| compound | space group | functional | remark | result |
|---|---|---|---|---|
| Na3Nd2PmTe6 | C2/m | DFT-HSE06 | 4f levels left out | theoretical Eg 1.71 eV |
| tetragonal MgY2La | P4/mmm | DFT-r2SCAN | - | electron occupation of the 5d subshell per lanthanum atom 2.5; band center ε_5d − EF of occupied La states -0.94 eV; electron occupation of the 4f subshell per lanthanum atom 0.1; band center ε_4f − EF of occupied La states -0.61 eV; electron occupation of the 4d subshell per yttrium atom 2.1; band center ε_4d − EF of occupied Y states -1.00 eV |
| monoclinic Pt2PdSr2 | C2/c | DFT-r2SCAN | - | mean imaginary dielectric constant ε₂ due to interband transitions at wavelengths of 800 to 2500 nm 22 |
| monoclinic ZrBr2Cl2 | P2/c | r2SCAN+rVV10 | - | magnitude of CQ(Br) 67.6 MHz; highest ν_NQR(Br) 35.7 MHz; principal EFG component Vzz at the Cl site -6.73 ×10²¹ V/m²; EFG asymmetry parameter η at the Cl site 0.54; magnitude of CQ(Cl) 13.3 MHz; highest ν_NQR(Cl) 6.96 MHz |